Compound & Symmetry & Theory & Highest polar longitudinal frequency [cm-1] \\
\hline
WZnCa$_2$O$_6$ & C2/m & r2SCAN & 777 \\